FeSO4F (space group C2/c), N substituting for O (site 1 of 2), 1 in 16 | MGGAC (remark: not the ground state) | total spin magnetic moment of the cell 18.98 μB | highest spin moment of any atom 4.311 μB
Ba3Ti2MnO9 (space group P-3m1, No. 164), neutral Vac_O (next to 1 Mn and 1 Ti), simulation box of 30 atoms | GGA-PBEsol | total spin magnetic moment of the cell 8 μB | highest spin moment of any atom 3.133 μB
Ca2MgS3 (space group P-3m1, No. 164), Sb_Mg, 1 in every 4 substituted | GGA-PBEsol (remark: doubtful) | total spin magnetic moment of the cell 0.444 μB | highest spin moment of any atom 0.092 μB
Rb3NbSe3Te (space group R3m, No. 160), neutral Nb_Te, simulation box of 32 atoms | SCAN+rVV10 | total spin magnetic moment of the cell 5 μB | highest spin moment of any atom 2.613 μB
MgCeNi4 (space group F-43m, No. 216), Li_Mg, 1 in every 8 substituted | GGA-PBEsol (remark: doubtful) | total spin magnetic moment of the cell 0.912 μB
Ba2ZrTiN4 (space group P4mm), C substituting for N (next to 1 Zr), 1 in 16 | r²SCAN (remark: doubtful) | total spin magnetic moment of the cell 1 μB
alpha-HgS, W_Hg, 1 in every 12 substituted | GGA-PBEsol | total spin magnetic moment of the cell 2.032 μB | highest spin moment of any atom 1.680 μB
ordered In0.375Ga0.125Al0.5As (space group Cm, No. 8), Si_In (site 3 of 3), 1 in every 6 substituted | r²SCAN+rVV10 (remark: doubtful: the moment doesn't fit the electron count, so bands are partly filled on this k-mesh) | total spin magnetic moment of the cell 0.551 μB | highest spin moment of any atom 0.097 μB
MnSe (space group I-4m2, No. 119), Al_Mn, 1 in every 16 substituted | GGA-PBEsol (remark: doubtful: the moment doesn't fit the electron count, so bands are partly filled on this k-mesh) | total spin magnetic moment of the cell 4.307 μB | highest spin moment of any atom 4.000 μB
ZrTeS4, Br_S (next to 2 Te and 1 Zr) in a sheet, 1 in every 48 substituted | r²SCAN | total spin magnetic moment of the cell 1 μB | highest spin moment of any atom 0.173 μB
bridgmanite (MgSiO3) (space group Pnma, No. 62), Fe_Mg, 1 in every 8 substituted | r²SCAN | total spin magnetic moment of the cell 4 μB | highest spin moment of any atom 3.509 μB
NaTlS3 (space group Cm, No. 8), As_S (next to 2 S), 1 in every 18 substituted | LDA | total spin magnetic moment of the cell 1 μB | highest spin moment of any atom 0.503 μB
MnPtSe4 (space group C2/m), V substituting for Mn, 1 in 6 | r²SCAN+rVV10 (remark: not the ground state; doubtful: the moment doesn't fit the electron count, so bands are partly filled on this k-mesh) | total spin magnetic moment of the cell 16.74 μB | highest spin moment of any atom 3.437 μB
MgV2P2O10 (space group C2/m, No. 12), Fe_V, 1 in every 6 substituted | BEEF-vdW | total spin magnetic moment of the cell 8.999 μB | highest spin moment of any atom 3.437 μB
chalcopyrite AgAlS2 (space group I-42d, No. 122), Mo_Ag, 1 in every 8 substituted | GGA-PBEsol | total spin magnetic moment of the cell 5 μB | highest spin moment of any atom 2.921 μB
3R-AgInO2, Fe_In, 14.3% Fe doping | r²SCAN | total spin magnetic moment of the cell 1.074 μB | highest spin moment of any atom 1.053 μB